According to HSE06 + spin-orbit coupling, free holes in luzonite-type InGa3As4 has a Seebeck coefficient (1e+18 cm⁻³ doping, 900 K) of 602 uV/K, a Seebeck coefficient (1e+19 cm⁻³ doping, 900 K) of 422 uV/K, a Seebeck coefficient (1e+20 cm⁻³ doping, 900 K) of 237 uV/K and a Seebeck coefficient (1e+21 cm⁻³ doping, 900 K) of 100 uV/K.

According to HSE06 + spin-orbit coupling, holes in MgPtO3 (R3c) has a Seebeck coefficient (1e+18 cm⁻³ doping, 900 K) of 812 uV/K, a Seebeck coefficient (1e+19 cm⁻³ doping, 900 K) of 614 uV/K, a Seebeck coefficient (1e+20 cm⁻³ doping, 900 K) of 416 uV/K and a Seebeck coefficient (1e+21 cm⁻³ doping, 900 K) of 219 uV/K.